Simulation summary

Within harmonic transition-state theory on rev-vdW-DF2, *CHICO → *CICO + *H over Ru(0001) (remark: this method missed its lab check on barriers; probably too high; only an estimate, as no saddle converged; further bonds break past the saddle) is found to have a log10 of the rate constant of the forward reaction in s⁻¹ at 200 °C of -21.7, a log10 of the rate constant of the forward reaction in s⁻¹ at 300 °C of -15.3, a log10 of the rate constant of the forward reaction in s⁻¹ at 400 °C of -10.8 and a log10 of the reactive sticking probability at 300 °C of -5.0.